Calculated properties

Crystal & Symmetry & Case & Functional & Remark & Result \\
\hline
decomposition of SiIOC(CH₃)(CHC(CH₃)(O))* into SiOC(CH₃)(CHC(CH₃)(O))* and I* on the Ni/Si termination of NiSi(010) (b < a < c axis convention) & - & - & harmonic transition-state theory on optB88-vdW//rev-vdW-DF2 & the same calculation in rev-vdW-DF2 missed its lab check on barriers; the saddle has no imaginary mode on a rigid slab & base-10 logarithm of the forward reaction rate constant in s⁻¹ at 200 °C 5.7; base-10 logarithm of the forward reaction rate constant in s⁻¹ at 300 °C 7.0; base-10 logarithm of the forward reaction rate constant in s⁻¹ at 400 °C 7.9; log10 of the reverse rate constant in s⁻¹ at 300 °C, per site at unit coverages 6.2 \\
amorphous In-Ga-Zn oxide (In:Ga:Zn = 1:4:1) & - & Ga atom (with a share of the trapped electrons; neighbours O at 1.96, 2.05, 2.05 and 2.16 Å; nearest metal Ga at 2.88 Å; 1.78 Å from the defect) at an O vacancy (charge 0; the missing O was bonded to 1 In and 2 Ga; nearest metals Ga at 1.8 Å, In at 1.8 Å, Ga at 2.6 Å, Ga at 3.3 Å and Ga at 3.3 Å) & r2SCAN meta-GGA & a learned potential made the glass & sphere-projected s population difference for the same atom (defective minus defect-free) 0.11 \\
bare anatase TiO2(101) & - & surface Ti atom (bonded to 5 O, and to O of the adsorbate; 0.6 Å below the adsorbate-free surface's top heavy atom) beside intact adsorbed AlMe2(OiPr), coverage 0.86 per nm² & PBEsol ΔSCF on r²SCAN+rVV10 geometries & its lab check passed, but had no case like this; its calibration, in a metal, may not carry over; less sure, as electrons probably drifted into a level that the hole pulls down; less sure for a transition metal in a compound & Ti 2p3/2 binding energy (referenced to the vacuum level of the adsorbate-free surface, calibrated to one measured line) 462.96 eV \\
TaN & Fm-3m & free-standing 1.1 nm thick (100) film, 5 atomic layers & PBEsol + non-self-consistent spin-orbit coupling on rescaled r²SCAN geometries & - & N(E_F) 0.490 states/(eV atom) \\
a-Ta₂O₅ surface, OH coverage 4.7 nm⁻² & - & reaction O-Zr(NEtMe)3* + H2O → O-Zr(NEtMe)2(OH)* + HNEtMe (co-reactant's ligand exchange; following O-H* + Zr(NEtMe)4 → O-Zr(NEtMe)3* + HNEtMe; the grafted Zr is bonded to one O and one OH of the surface), 1.27 nm² surface cell & HSE06-D3(BJ)//r²SCAN+rVV10 & r2SCAN+rVV10 missed its lab check on barriers; a barrierless path may exist; a higher saddle may lie on the way; a lower path may exist; one patch of a glass that a learned potential made; other bonds change too; the saddle covers only a later part of the step & reaction barrier referenced to the starting point of the path 0.01 eV; apparent barrier referenced to separated reactants -1.03 eV \\
Pb-substituted InGaZnO₄ (R3m, 11.1% of the Ga sublattice, 1.4×10²¹ cm⁻³) & - & host crystal with unmixed Ga and Zn layers at its undoped r2SCAN lattice constants, regularly spaced neutral dopants, without spin-orbit effects & LAK on r²SCAN geometries & not checked against measurements; its carriers are neither clearly free nor bound & magnetic moment per dopant atom 0.93 μB; site-projected magnetic moment of Pb 0.28 μB; magnetic moment on the atoms neighboring Pb 0.53 μB \\
transition state for the gas-phase protolysis reaction MoCl₃I₂ + HI → MoCl₂I₃ + HCl & - & on the doublet surface & ωB97X-D3(BJ) & - & absolute value of the imaginary frequency 559 cm-1; Hirshfeld partial charge summed over the first reactant's atoms -0.04 e; N_α − N_β on the first reactant fragment 0.99 \\
amorphous InGaZnO4 with 6.9 OH per nm² & - & band of the bend of OH bonded to Ga and In (mixed with the Si-O stretch of O bonded to Ga and Si; one mode per cell) at the reacting site after the step O-H* + O-SiH3* → (O)2SiH2* + H2 (earlier: SiH3(NiPr2) binds at O-H and loses NiPr2 as HNiPr2), 1.2 nm² cell & r²SCAN+rVV10 & not checked against measurements; one small patch, and a learned potential made the glass; the product may have lower forms & surface-normal component of the infrared intensity per cell 13 km/mol \\
OH-terminated α-cristobalite SiO₂(101) with 4.9 OH nm⁻² as single silanols & - & reaction O-H* + ScCp3 → O-Sc(C5H5)2* + CpH (first ligand exchange), 1.63 nm² supercell & transition-state theory on r²SCAN+rVV10 & this method missed its lab check on barriers & log10 k for the surface reaction of the adsorbed reactant (k in s⁻¹, 100 °C) 9.9; log10 k for the surface reaction of the adsorbed reactant (k in s⁻¹, 200 °C) 10.5; log10 k for the surface reaction of the adsorbed reactant (k in s⁻¹, 300 °C) 10.9; log10 k for the surface reaction of the adsorbed reactant (k in s⁻¹, 400 °C) 11.2 \\
gas-phase ligand-exchange reaction Mo(N(CH₃)₂)4 + Si₂H₆ → MoH(N(CH₃)₂)3 + CH₃N(CH₃)SiH₂SiH₃ & - & - & PBE0-D3(BJ)//ωB97X-D3(BJ) & not checked against measurements; the saddle lies below the separated products & enthalpic barrier at 298 K from infinitely separated reactants along the singlet reaction path 18.2 kJ mol⁻¹ \\
Cu & Fm-3m & Mo-Ti pair (Mo on Cu's site and Ti on Cu's site), 108-site supercell, 3.60 Å apart, on lattice sites 3.57 Å apart, sharing 4 host neighbours & PBEsol on rescaled r²SCAN geometries & the same calculation in r2SCAN missed its lab check on indium's pairs in Cu and Ag; the interaction reaches far, so further shells and periodic images may matter & pair binding energy (positive when binding is favorable) 0.107 eV \\
stepped Al(100) surface with a single Rh adatom at a close-packed step & - & - & r²SCAN+rVV10 & this method missed its lab check on metal adatoms; one such structure, met by chance & adsorption energy vs. the gas-phase atom in the incorporated or restructured geometry -6.981 eV \\
the gas-phase protolysis SiF3OH + H2O → SiF2(OH)2 + HF & - & - & ωB97X-D3(BJ) & - & bond length r(Si–F) (reactant 1, reacting bond) 1.58 Å; MBO of the reacting Si–F bond in reactant 1 1.17; Hirshfeld stockholder charge of the first reactant's silicon atom 0.65 e; length of the reacting H–O bond in the second reactant 0.96 Å; Mayer bond order (MBO) of the reactive H–O bond in the second reactant 1.00 \\
gaseous AlMe3(CO) & - & name: carbonyltrimethylaluminium & G0W0@ωB97X-D3(BJ)//ωB97X-D3(BJ) & not checked against measurements & binding energy of the occupied level numbered 2 from the HOMO, degenerate sets counted once 12.1 eV; binding energy of the occupied level numbered 3 from the HOMO, degenerate sets counted once 13.3 eV; binding energy of the occupied level numbered 4 from the HOMO, degenerate sets counted once 13.6 eV; binding energy of the occupied level numbered 5 from the HOMO, degenerate sets counted once 16.5 eV; binding energy of the occupied level numbered 6 from the HOMO, degenerate sets counted once 17.9 eV; binding energy of the occupied level numbered 7 from the HOMO, degenerate sets counted once 20.8 eV \\
aluminium nitride & - & Al_N defect, total spin moment of 2 μB in the +2 charge state and 3 μB in the +1 charge state & DD-r²SCAN & - & transition level ε(2+/+) measured from the VBM 3.20 eV; transition level ε(2+/+) measured down from the CBM 3.45 eV \\
praseodymium-doped Hf₀.₅Zr₀.₅O₂ in the polar Pca2_1 phase, Pr on 18.8% of cation sites with compensating V_O on 4.69% of O sites & - & zero external stress, random alloy modelled by one Hf₁₃Zr₁₃Pr₆O₆₁ SQS & r2SCAN meta-GGA & the polar phase is strongly distorted & mean strain-clamped static permittivity, electronic plus ionic 26.0; static dielectric tensor component ε_11 at fixed strain, with 1 along the long axis a 23.6; ε_22(0), electronic plus ionic, at fixed strain 26.5; ε_c at fixed strain (static, polar axis) 27.9 \\
TiN/Al₀.₆₇Sc₀.₃₃N/TiN stack in short circuit ((0001)-oriented wurtzite film, Ti-terminated (111) electrodes) & - & 8 cation planes thick, ordered alloy with zigzag chains of the rarer cation, rock-salt TiN strained to fit the film, abrupt single-domain model, with 1/3 H added for each outermost cation at its top interface, polarized away from the top interface, planes counted from the interface that the polarization points away from & r²SCAN+rVV10 & not checked against measurements; the electrode is strained by up to 5.6% & average cation charge from Bader analysis in cation layer 7 2.22 e; average cation charge from Bader analysis in cation layer 8 1.74 e \\
a single Pd adatom at an A step (with a square microfacet) of Ir(111) & - & - & DFT (PBEsol) & the same calculation in r2SCAN+rVV10 missed its lab check on metal adatoms & adsorption energy at the step foot, relative to the free atom (negative = bound) -4.996 eV \\
theta-aluminum(III) oxide & - & Inᵢ defect, in the lowest-energy configuration along its migration path & HSE06 hybrid DFT & a rival form or path lies close; not checked against measurements & minimum eigenvalue of the elastic dipole tensor P(q = +1), electron chemical potential at the VBM (positive for a defect that expands the host) 29.2 eV; P_2 (principal elastic dipole components ordered P_1 ≤ P_2 ≤ P_3, positive = expansive), q = +1, E_F = E_VBM 29.2 eV; largest principal value of the elastic dipole tensor in charge state +1 with the Fermi level at the VBM (positive for lattice expansion) 51.1 eV \\
chlorinated m-HfO₂(-111) with 9.2 Cl/nm² & - & ligand transfer Cl* + CF3COOH → CF3COO* + HCl, which hands CF3COO to a top Hf atom (originally bonded to 4 O and 3 Cl), 1.31 nm² surface cell & HSE06-D3(BJ)//r²SCAN+rVV10 & not checked against measurements; a far lower form of the product probably exists; includes the strain of a crowded layer & energy of the adsorbed product state with respect to the separated reactants -0.02 eV \\
adsorbate-free Ta(110) surface & - & ordered monolayer of the phosphonic acid C12H11O3P (R-PO(OH)2 → RPO3H* + ½ H2, R = biphenyl-4-yl), 3.72 × 10¹⁴ molecules/cm², 2 per cell & r²SCAN+rVV10 on rev-vdW-DF2 geometries & this kind of calculation missed its lab check; such changes were mostly too negative & work function change upon coating -2.58 eV \\
monoclinic zirconium(IV) oxide & - & Pd_Zr defect, net magnetization 1 μB (q = -1), 0 μB (q = -2), metastable geometry for q = -1 & HSE06 + one-dimensional multiphonon theory & the carrier changes its orbital on the way; the host also self-traps holes; from an extrapolated curve; other routes probably dominate; such values missed their lab check badly, and real capture can be far faster & hole capture cross section by direct multiphonon emission at 300 K for the defect in charge state -2 1.1e-16 cm²; hole capture cross section by direct multiphonon emission at 150 K for the defect in charge state -2 7.3e-17 cm²; hole capture cross section by direct multiphonon emission at 450 K for the defect in charge state -2 1.8e-16 cm²; hole trapping coefficient at 300 K via direct multiphonon emission, trap charge state -2 prior to capture 6.9e-10 cm³/s; E_a(σ_p) near 300 K, q = -2 before capture 0.03 eV \\
a-InGaO (In:Ga = 2:1) & - & Ga atom (bonded to 5 O; 3.62 Å from the defect) at interstitial H (charge -1; as H on metal; nearest metals Ga at 1.6 Å, In at 2.5 Å, In at 2.8 Å, In at 3.0 Å and Ga at 3.2 Å) & r2SCAN meta-GGA & not checked against measurements; a learned potential made the glass; usually not the lowest form at this charge; without the cell's charged background, about 0.2 eV higher per unit of positive charge; with the core hole its sign may differ & initial-state Ga 1s core-level shift (CLS) from the mean Ga binding energy in the defect-free film -0.39 eV; Ga 1s binding energy shift without final-state effects, relative to the same atom in the absence of the defect -0.07 eV \\
Pca2₁ ZrO₂ with 6.25% Sc on cation sites and 3.12% H on anion sites & - & stress-free, single Zr₃₀Sc₂O₆₂H₂ special quasirandom structure, lowest-barrier path found without constraints for polarization reversal in 32 formula units & r2SCAN meta-GGA & not checked against measurements; its saddle is one of uniform reversal & energy barrier to polarisation reversal, ΔE_b 39.5 meV per formula unit \\
the reaction N2O* → NO* + N* on Mo(110) precovered with 10.7 CO per nm² & - & 1.12 nm² cell & optB88-vdW//rev-vdW-DF2 & the same calculation in rev-vdW-DF2 missed its lab check on clean surfaces' barriers; an adsorbed state may be short-lived; the barrier may be too high, as the path starts above the reactants' lowest state & forward barrier E_a,fwd, referenced to the adsorbed reactant 0.51 eV \\
amorphous Ga-Zn oxide (Ga:Zn = 5:1) & - & O atom (bonded to 3 Ga; to 4 Ga without the defect; 3.84 Å from the defect) at interstitial H (charge +1; as a hydroxyl; nearest metals Ga at 2.4 Å, Ga at 2.4 Å, Ga at 2.4 Å, Ga at 2.5 Å and Ga at 2.9 Å) & r2SCAN meta-GGA & such values missed their lab check; a learned potential made the glass & electric quadrupole coupling constant C_Q of the O-17 nucleus 4.09 MHz; asymmetry parameter η of the electric field gradient tensor 0.57 \\
diffusion of the interstitial H along the Σ11 (113)[1-10] symmetric tilt grain boundary in fluorite NiSi2 & - & - & RPBE & not checked against measurements & segregation energy relative to the same defect in bulk NiSi₂ (negative = favourable) -1.11 eV \\
Sn at the Σ3 (112) coherent twin (symmetric tilt about [1-10]) in bcc W & - & on W sites, solute coverage 1.36 atoms/nm² & PBEsol + Landauer transport & the same calculation in r2SCAN missed its lab check on pure metals' clean boundaries; the functionals differ widely on the added resistance; may not be converged & excess specific resistance relative to the clean boundary 0.204 fΩ m²; ASR (area-specific resistance) 1.17 fΩ m²; average electron reflection coefficient 51.8 %; Landauer G/A 0.4440 ×10¹⁵ S/m² \\
titanium diboride & P6/mmm & Sc diffusion by exchange with a vacancy, replacing titanium, with a titanium-site vacancy as its partner & PBEsol on r²SCAN geometries & the same calculation in r2SCAN missed its lab check; may not be converged with the cell's size & diffusion activation energy at constant vacancy concentration 6.29 eV \\
surface dissociation step HfBr₂* + * → HfBr* + Br* on Hf/N-terminated HfN(100) & - & - & r²SCAN+rVV10//rev-vdW-DF2 & this method puts whole depositions too far uphill & reaction energy E_rxn, non-interacting separate adsorbates 0.70 eV \\
a-InZnO (In:Zn = 1:1) & - & O atom (bonded to 3 In and 1 Zn; 3.03 Å from the defect) at an O vacancy holding two H (charge +2; as one H on metal and a hydroxyl; the missing O was bonded to 3 In; nearest metals In at 1.9 Å, In at 2.3 Å, In at 2.7 Å, Zn at 3.3 Å and Zn at 3.4 Å) & r2SCAN meta-GGA & not checked against measurements; a learned potential made the glass; includes a lasting rearrangement of the glass; without the cell's charged background, about 0.2 eV higher per unit of positive charge; with the core hole its sign may differ & initial-state O 1s core-level shift (CLS) from the mean O binding energy in the defect-free film 0.15 eV; O 1s binding energy shift without final-state effects, relative to the same atom in the absence of the defect 0.07 eV \\
formation of Si(OH)₄ and GeF₄ from HF and Si(OH)₃(OGeF₃) in aqueous solution & - & solutes in molecular (undissociated) form, 1 M in pure water, implicit solvation only & ωB97M-V/SMD//B3LYP-D4 & checked against only a few measurements; the continuum hydrates HF too weakly & ΔG of reaction (25 °C) -5.7 kJ mol⁻¹; electronic reaction energy 3.2 kJ mol⁻¹ \\